Calculated properties

* gas-phase dissociative electron attachment e⁻ + Mg(iPr)Cl → Mg(iPr)⁻ + Cl: PBE0-D3(BJ)//ωB97X-D3(BJ) (remark: not checked against measurements) 0 K thermochemical threshold energy 3.85 eV
* Pca2₁ Hf$_{0.5}$Zr$_{0.5}$O$_{2}$ with 6.25% Sc on cation sites, compensated by vacancies on 1.56% of O sites, (111) film at +2% biaxial strain, one quasi-random Hf15Zr15Sc2O63 cell, uniform polarization reversal with oxygen crossing the cation planes, through Pbcm: r2SCAN+rVV10 saddle-point volume per cation site 33.76 Å³, calculated E$_{gap}$ (at the transition state) 3.9 eV
* gas-phase reaction cyclo[C(C(CH2)(CH3))CHCHC(CH3)CHCH] → cyclo[C(C(CH2)(CH3))CHCHC(CH2)CHCH] + H: r2SCAN+rVV10//PBE0-D3(BJ) (remark: not checked against measurements) heat of reaction, ΔH, at 298 K 346.0 kJ mol⁻¹
* Pca2₁ Hf$_{0.75}$Zr$_{0.25}$O$_{2}$ with 12.5% Al on cation sites, compensated by vacancies on 3.12% of O sites, stress-free, one quasi-random Hf21Zr7Al4O62 cell: r2SCAN+rVV10 mass density 8.628 g/cm^3, effective frequency of the polar phonons 283 1/cm
* BSG dielectric containing four boron atoms per 15 silicon atoms (represented by Si$_{30}$B$_{8}$O$_{72}$), reaction Si-O + H2O → Si-OH + H-O of one molecule with one Si-O bond, at one 1.63 Å bond picked as typical, with the attacked Si bonded to 4 O, and the leaving O to 2 Si at an angle of 124° to the bond, with the molecule beside it, before it reacts: r2SCAN+rVV10 (remark: the glass is a bond-switching model) Si(attacked)–O(leaving) distance 1.63 Å, distance between the attacked Si and the O of the molecule 4.68 Å, distance between the O of the molecule and the transferred H 0.97 Å, leaving O–transferred H separation 4.63 Å
* gas-phase dissociation ZrF4(NHMe2)⁺ (in loosely held pieces) → ZrF3(NHMe2) + F⁺: ωB97M-V//ωB97X-D3(BJ) (remark: not checked against measurements) dissociation energy (T = 0 K) 15.29 eV
* amorphous SiO2 with 4.1 OH per nm², reaction O-H* + Hf(NO3)4 → O-Hf(NO3)3* + HNO3 at a full inhibitor layer of bis(dimethylamino)dimethylsilane (bound by SiMe2(NMe2)2 + H* → SiC4H12N* + C2H7N; 2.1 per nm²), less one molecule per cell,, 1.45 nm² cell: r2SCAN+rVV10 (remark: one patch of a glass that a learned potential made; the reference layer relaxed to a lower form; the slab has a lower form) Bader atomic charge of the H atom taking part in the reaction, at the transition state 0.64 e, Bader atomic charge of the Hf atom taking part in the reaction, at the transition state 2.73 e
* Al(C$_{2}$H$_{5}$)Cl(ads) → Al(C$_{2}$H$_{5}$)(ads) + Cl(ads) on RhAl(110) with mixed Al/Rh termination: harmonic transition-state theory on optB88-vdW//rev-vdW-DF2 (remark: the same calculation in rev-vdW-DF2 missed its lab check on barriers) log10 of the forward rate constant in s⁻¹ at 200 °C 11.5, log10 of the forward rate constant in s⁻¹ at 300 °C 11.7, log10 of the forward rate constant in s⁻¹ at 400 °C 11.9, 300 °C reverse rate constant per site at unit coverages, log10(k/s⁻¹) 12.2
* graphite(0001), one impact of a neutral 14 eV Ar atom, incident at 45° from the normal, on a line that passes 1.26 Å from C at the top and 0.43 Å from C at the top, slab at 0 K, at the moment of the greatest force on the projectile: RPBE on r2SCAN geometries (remark: not checked against measurements; one trajectory, not a mean) PE vs. resting slab + distant projectile 4.76 eV
* amorphous In-Zn oxide (In:Zn = 1:3), O atom (of a hydroxyl; neighbours Zn at 1.95 Å (which has 4 O), In at 2.21 Å (6 O), In at 2.21 Å (5 O); H at 1.060 Å; 1.06 Å from the defect) at interstitial H (charge -1; as a hydroxyl; nearest metals Zn at 2.2 Å, In at 2.4 Å, Zn at 2.5 Å, In at 2.6 Å and Zn at 2.6 Å): r²SCAN (remark: not checked against measurements; a learned potential made the glass; it may ionize in a larger cell; metals trap two of the electrons, and in HSE06 such forms are almost never as stable as charge +1; includes a lasting rearrangement of the glass; without the cell's charged background, about 0.2 eV higher per unit of positive charge; with the core hole its sign may differ) initial-state O 1s core-level shift (CLS) from the mean O binding energy in the defect-free film 0.24 eV, O 1s BE shift (initial state only, same atom, defective minus pristine) -0.12 eV
* amorphous In-Ga-Zn oxide (In:Ga:Zn = 2:2:1), O atom (bonded to 3 Ga; 3.24 Å from the defect) at interstitial H (charge -1; as a hydroxyl; nearest metals Zn at 2.4 Å, Ga at 2.5 Å, In at 2.5 Å, In at 3.0 Å and Ga at 3.2 Å): HSE06 on r2SCAN geometries (remark: such values missed their lab check; a learned potential made the glass; it may ionize in a larger cell; metals trap two of the electrons, and in HSE06 such forms are almost never as stable as charge +1) ¹⁷O C_Q 5.97 MHz
* a-In–Ga–Zn–O with cation ratio In:Ga:Zn = 2:3:1, O atom (bonded to 2 Ga and 1 Zn; to 1 In, 2 Ga and 1 Zn without the defect; 3.45 Å from the defect) at interstitial H (charge +1; as a hydroxyl; nearest metals Ga at 2.6 Å, Zn at 2.6 Å, Ga at 2.6 Å, Ga at 2.9 Å and Ga at 3.3 Å): HSE06 on r2SCAN geometries (remark: such values missed their lab check; a learned potential made the glass) ¹⁷O C_Q 5.33 MHz